Simulation summary

Mo1 Ni1 Si1 in F-43m, #216
functional: MACE-MPA-0 (machine-learned potential)
volume: 14.6 Å³ per atom

Li1 Na1 Nb2 O6 in R3, #146
functional: PET-MAD-S 1.6+D3(BJ) (machine-learned potential)
volume: 11.2 Å³ per atom